Calculated properties

r2SCAN run on ordered Sn₀.₇₅Si₀.₂₅O₂ (space group No. 3) finished: average nearest-neighbor distance around Sn (CN = 6) = 2.061 angstrom, average nearest-neighbor distance around Si (CN = 6) = 1.826 angstrom
PBE+D3(BJ) run on Nb₂S₄Se₄SnW (space group No. 25) finished: average nearest-neighbor distance around Sn (CN = 6) = 2.611 angstrom
PBEsol run on Pb₃S₂Se₂Sn₅Te₄ (space group No. 1) finished: average nearest-neighbor distance around Sn (CN = 6) = 3.062 angstrom
PBE run on GeO₈Si₂Sn (space group No. 71) finished: average nearest-neighbor distance around Sn (CN = 6) = 2.029 angstrom
PBEsol run on SnSi3O8 (space group P2) finished: average nearest-neighbor distance around Sn (CN = 6) = 2.030 angstrom, average nearest-neighbor distance around Si (CN = 6) = 1.813 angstrom